Calculated properties

compound  space group  system  theory  remark  result
amorphous multicomponent oxide with In, Ga and Zn cations in a mole ratio of 2:1:3  -  O atom (bonded to 2 Ga and 2 Zn; 2.51 Å from the defect) at an O vacancy holding one H (charge -1; as H on metal; the missing O was bonded to 1 In, 1 Ga and 1 Zn; nearest metals Zn at 1.7 Å, Ga at 1.7 Å, In at 2.3 Å, In at 2.8 Å and Zn at 3.2 Å)  LAK on r2SCAN geometries  such values missed their lab check; a learned potential made the glass; it may ionize in a larger cell; metals trap two of the electrons, and in HSE06 such forms are almost never as stable as charge +1  ¹⁷O quadrupolar coupling constant C_Q 1.30 MHz
α-Al2O3  -  native O interstitial paired with a substitutional La impurity at the Al site (O_i–La_Al), charge -1, spin 1/2, about C1 symmetry, nucleus: Al with 6 O at 1.80 to 2.05 Å, 2.41 Å from the atom with the most spin  DD-PBE0 on HSE06 geometries  this charge is never the stable one  ²⁷Al nuclear quadrupole coupling constant (NQCC) -6.65 MHz; atomic spin population (Voronoi partitioning) -0.007 electrons
RuF5 adsorbate on Al-terminated RuAl(100) bearing 11.2 F atoms nm⁻²  -  1.07 nm² cell  optB88-vdW//rev-vdW-DF2  the same calculation in rev-vdW-DF2 missed its lab check on clean surfaces; the surface itself rearranges; the layer rearranges into a higher form than its reference, and a lower one may exist; it may split as it lands  adsorption energy relative to that on the clean surface (positive = destabilized) 3.69 eV
S adsorbed on clean Ir(100), coverage 0.9 nm⁻²  -  1.18 nm² cell  r2SCAN+rVV10  -  back-bond scission count per cell 0
2×1-reconstructed clean Ge(001)  -  reaction GeH3SiH3(g) → GeH3* + SiH3* (dissociative adsorption; the two halves go to facing atoms of two dimer rows) at whichever two nearby dimer atoms give the lowest path (bare Ge and bare Ge), 2.56 nm² cell  r2SCAN+rVV10  -  difference in zero-point energy between the transition state and the adsorbed state 0.00 eV; ΔZPE of the transition state relative to the separated reactants 0.01 eV; zero-point vibrational contribution to ΔE_ads in the pre-reaction state 0.01 eV; ZPE correction to the reaction energy, separated reactants → product 0.03 eV
reaction Mo((CH3)3CN)2Cl2* → Mo(CH3C(CH2)(CH3)N)((CH3)3CN)Cl2* + H* on Mo(110) precovered with 5.7 CH3 per nm²  -  1.75 nm² cell  harmonic transition-state theory on r2SCAN+rVV10//rev-vdW-DF2  the same calculation in rev-vdW-DF2 missed its lab check on clean surfaces' barriers; may be too fast, as any rise to the separated fragments isn't counted  log10(s_r) at 300 °C, with s_r the reactive sticking coefficient without blocking by the layer 0.0
single Hf-for-Si substitution 3.4 Å under the mixed Si–Ti termination of TiSi(210)  -  axes b < c < a  BEEF-vdW on rescaled rev-vdW-DF2 geometries  the same calculation in rev-vdW-DF2 missed its lab check on pure metals  substitution energy E_sub (Hf on the Si site, elemental solid reference states) 3.71 eV; E_seg (vs. equivalent site 5.0 Å deep, negative when this site is preferred) 0.22 eV
gaseous ZnMe(hfac)  -  name: (hexafluoroacetylacetonato)(methyl)zinc  binary-encounter-Bethe (BEB) theory on G0W0 levels//ωB97X-D3(BJ)  this method missed its lab check  maximum total electron-impact ionization cross section 23.3 Å²
interstitial O near the interface of amorphous Al2O3 on amorphous InGaZn4O7  -  6.4 Å into the amorphous InGaZn4O7 from interface 2, bonded to 3 In at charge 0, bonded to 3 In at charge -2  DFT-HSE06  one site in one model; a metastable level; the glass itself may hold the carrier; includes a wider rearrangement of the stack; not converged with the cell's size; its depth differs with its charge; this method missed its lab check  E_t − E_v (-1/-2), a-InGaZn4O7 1.52 eV; thermodynamic transition level (-1/-2), energy below the conduction band minimum of amorphous InGaZn4O7 0.95 eV; E_t − E_v (-1/-2), a-Al2O3 1.69 eV; thermodynamic transition level (-1/-2), energy below the conduction band minimum of amorphous Al2O3 3.75 eV
amorphous Si52N56H16 (a model of Si-rich SiN:H at 13 at.% H concentration)  -  reaction Si-Si + H2 → Si-H + H-Si of one molecule with one Si-Si bond, at one 2.43 Å bond picked as typical, with the attacked Si bonded to 1 H, 2 N and 1 Si, and the leaving Si to 3 N and 1 Si at angles of 91°, 98° and 145° to the bond  transition-state theory on r2SCAN+rVV10  not checked against measurements; the glass is a bond-switching model; other bonds change too; no tunnelling or back reaction  base-10 logarithm of the ZPE-inclusive rate prefactor in s⁻¹ at 900 °C 11.1
alpha-quartz SiO2  -  substitutional Zr impurity at the Si site paired with a substitutional Al impurity at the Si site (ZrSi–AlSi), net spin 1 μB at charge 0 and 0 μB at charge -1  DD-r2SCAN + one-dimensional multiphonon theory with HSE06 coupling  the pair isn't bound at some charges; from an extrapolated curve; depends on where the coupling is taken; such values missed their lab check badly, and real capture can be far faster  hole capture cross section by direct multiphonon emission at room temperature for the defect in charge state -1 2.2e-17 cm²
amorphous In-Zn oxide (In:Zn = 5:1)  -  O atom (bonded to 4 In at 2.10 to 2.42 Å), defect-free, quenched sample 6  HSE06 on r2SCAN geometries  such values missed their lab check; a learned potential made the glass  ¹⁷O quadrupolar coupling constant C_Q 3.82 MHz
a free-standing (110) film of 4 cation layers cut from non-polar orthorhombic (Pbcn) Hf0.5Zr0.5O2  -  indexed on a 5.0 × 5.7 × 5.2 Å cell, Hf and Zr in alternate planes, with 3 H2O taken up on each face per 39 Å² cell  PBEsol on r2SCAN+rVV10 geometries  not checked against measurements; it may have no barrier to the lower form; some molecules are loosely bound and turn easily; sensitive to the arrangement of H; only metastable  unsigned vacuum potential jump ΔV_vac between opposite faces 0.52 eV
Hf0.5Zr0.5O2:(Sr,Ta) in the polar Pca2₁ phase, on 3.12% and 6.25% of cation sites respectively  -  stress-free, one quasi-random Zr15Hf14Ta2SrO64 cell, lowest unconstrained path found for polarization reversal in 32 formula units  DFT-r2SCAN  not checked against measurements  ferroelectric switching energy barrier 44.4 meV per formula unit
TiN  Fm-3m  Re at an interstitial site (Re_i)  DFT-r2SCAN  -  Bader charge on Re 0.48 e; atomic magnetic moment of rhenium 0 μB; relaxation volume ΔV_rel 25.9 Å^3; minimum Re-N distance 1.94 angstrom; minimum Re-Ti distance 2.14 angstrom
Al(C2H5)3 adsorbed on Al-terminated Al3Ta(110) precovered with 8.6 CH3O per nm²  -  1.4 nm² cell  rev-vdW-DF2  this method missed its lab check on clean surfaces; an adsorbed state may be short-lived; it may split as it lands; the layer has a lower arrangement that the search missed; it binds differently on the clean surface  adsorption energy relative to that on the clean surface (positive = destabilized) 0.80 eV